Computed values

[HISS] ScCuSe2 (R-3m) (remark: without LO-TO splitting): top zone-centre optical mode = 327 1/cm
[DFT (r2SCAN)] LuNbO4 (lutetium niobate) (Pban, #50): ΔEf = -3.42 eV atom⁻¹
[DFT (r2SCAN)] Ca2CoLa4Ni3 (Cm, #8) (remark: without LO-TO splitting): top zone-centre optical mode = 170 1/cm
[hybrid DFT (HSE06)] AsGe5W3 (C2, #5): density of states within about 0.2 eV of the Fermi energy = 0.263 states/eV per atom
[DFT (r2SCAN)] Mg2Hf2AsP3 (Pm), at 6 GPa: mean atomic volume = 18.1 Å³ per atom
[DFT-PBEsol] Na2P2Th (P-3m1, #164): mean atomic volume = 24.0 Å³ per atom
[DFT-PBEsol] LiReO4 (lithium perrhenate) (I-4, #82): density = 2.810 g/cm^3, average nearest-neighbor distance ⟨dNN⟩ = 1.774 Å, a = 5.982 Å, lattice constant c = 8.492 Å, average distance from the Li site to its 4 nearest neighbors = 1.931 Å; vs measured: LiReO4 (phase not stated): density = 4.61 g/cm³
[mBEEF] In2Al2As3Sb (Amm2) (remark: doubtful: it includes the strain energy of another functional's geometry): ΔEf = -0.40 eV atom⁻¹
[hybrid DFT (HSE06)] CdHgZnS3 (Pmm2): calculated band-gap energy = 1.66 eV
[HISS] B2CoMo2 (Immm, #71), (001)-plane biaxial strain: -0.5%: calculated band-gap energy = 0.00 eV
[DFT (r2SCAN)] Na2MoO2Te2 (C2/c): minimum optical phonon frequency ω_min at the Γ point (imaginary modes negative) = 31.09 1/cm, direction-averaged optical dielectric constant = 4.512, long-wavelength refractive index n∞ averaged over polarisation directions = 2.124
[DFT (r2SCAN)] AlMo (Fd-3m, #227): calculated band-gap energy = 0.00 eV